Calculated properties

N3VZn2 (Cmc2_1, No. 36), Si on the vanadium site (Si_{V}) by r2SCAN with HSE06 band edges (remark: further charges may be stable) -> transition level above valence band (0/-1) 0.34 eV, transition level below conduction band (0/-1) 2.01 eV
In2O3 (Pbcn), Zr on In's site by HSE06 -> transition level above valence band (+1/0) 2.46 eV, transition level below conduction band (+1/0) 0.01 eV
hafnium disulfide (Fd-3m, No. 227), F on the S site (F_{S}) by DD-RSH-CAM -> transition level above valence band (+1/0) 1.67 eV, transition level below conduction band (+1/0) 0.00 eV
leiteite (zinc metaarsenite), F on the O site (F_{O}), 4e (0.5, 0.24, 0.69) by HSE06 -> transition level above valence band (+1/0) 3.20 eV, transition level below conduction band (+1/0) 1.64 eV, transition level above valence band (0/-1) 3.61 eV, transition level below conduction band (0/-1) 1.23 eV
Cu3GaIn2Se6 (C2, No. 5), Mg on the Cu site (Mg_{Cu}), 2b position, fractional coordinates 0, 0.25, 0.5 by HSE06 -> transition level above valence band (+1/0) 0.95 eV, transition level below conduction band (+1/0) 0.00 eV
Sc2WO6 (P42/mnm), interstitial W by HSE06 (remark: further charges may be stable) -> transition level above valence band (+6/+4) 2.19 eV, transition level below conduction band (+6/+4) 1.74 eV, transition level above valence band (+4/+2) 2.69 eV, transition level below conduction band (+4/+2) 1.24 eV, transition level above valence band (+2/+1) 2.92 eV, transition level below conduction band (+2/+1) 1.01 eV
stannite Cu2CdSnS4 (I-42m), In on Cd's site by DD-RSH-CAM -> transition level above valence band (+1/0) 1.66 eV, transition level below conduction band (+1/0) 0.01 eV
YCuSe2 (C2/m), Br on Se's site, site 4i at 0.38 0 0.71 by r2SCAN with HSE06 band edges -> transition level above valence band (+1/0) 1.91 eV, transition level below conduction band (+1/0) 0.06 eV
aluminum nitride, vacancy on the N sublattice adjacent to Hf on the Al site (V_{N}–Hf_{Al}) by r²SCAN -> transition level above valence band (+3/+2) -0.04 eV, transition level above valence band (+2/+1) 2.24 eV, transition level above valence band (+1/0) 2.74 eV, transition level above valence band (0/-1) 3.75 eV, transition level above valence band (-1/-2) 4.36 eV
InLaO4Sr (Pca2_1, No. 29), Zr on the La site (Zr_{La}) by HSE06 -> transition level above valence band (+1/-1) 3.99 eV, transition level below conduction band (+1/-1) 0.32 eV
BiLuO3 (C2/c, No. 15), Bi on the Lu site (Bi_{Lu}), crystallographic site 4c, frac. coords. [0.25, 0.25, 0] by r2SCAN with HSE06 band edges (remark: further charges may be stable) -> transition level above valence band (+2/0) 1.72 eV, transition level below conduction band (+2/0) 2.38 eV
HfO9Si3Sr (P-6c2, No. 188), Al on the Hf site (Al_{Hf}) by HSE06 (remark: further charges may be stable) -> transition level above valence band (0/-1) 0.89 eV, transition level below conduction band (0/-1) 5.66 eV
Ge3Si13 (P1), As on Ge's site, site 1a at 0.87 0.55 0.73 by HSE06 (remark: further charges may be stable) -> transition level above valence band (+1/0) 1.08 eV, transition level below conduction band (+1/0) 0.03 eV
GaInO3 (R-3, No. 148), Si on the Ga site (Si_{Ga}) by DD-RSH-CAM -> transition level above valence band (+1/0) 4.47 eV, transition level below conduction band (+1/0) 0.02 eV
BeHgS2 (Pna2_1, No. 33), vacancy on the Hg sublattice (V_{Hg}) by HSE06 -> transition level above valence band (+2/-2) 0.84 eV, transition level below conduction band (+2/-2) 1.74 eV
MgCd3Te4 (P-43m), Al on Mg's site by HSE06 -> transition level above valence band (+1/0) 1.98 eV, transition level below conduction band (+1/0) 0.02 eV